First-principles data

r2SCAN gives SrPt2In2 (space group I4/mmm) a permittivity at 633 nm (ε1) of -6.6 and a permittivity at 633 nm (ε2) of 9.0. r2SCAN gives Ca2La2Ir (space group P4/mmm) a permittivity at 633 nm (ε1) of -3.1 and a permittivity at 633 nm (ε2) of 17. r2SCAN gives CaRhGe (space group P4/nmm) a permittivity at 633 nm (ε1) of 4.8 and a permittivity at 633 nm (ε2) of 16. r²SCAN+rVV10 predicts that La2Sb (space group I4/mmm) has a permittivity at 633 nm (ε1) of 2.3 and a permittivity at 633 nm (ε2) of 12. r2SCAN predicts that Zr3CoAl3Sn2 (space group P-62m) has a permittivity at 633 nm (ε1) of 4.1 and a permittivity at 633 nm (ε2) of 22. r2SCAN predicts that NbMo4Cr (space group P4/mmm) has a permittivity at 633 nm (ε1) of -2.4 and a permittivity at 633 nm (ε2) of 32. r2SCAN predicts that Hf2Rh3In (space group P4/mmm) has a permittivity at 633 nm (ε1) of 4.0 and a permittivity at 633 nm (ε2) of 15. r2SCAN predicts that Fe4Zn5 (space group I4/mmm) has a permittivity at 633 nm (ε1) of -4.7 and a permittivity at 633 nm (ε2) of 16.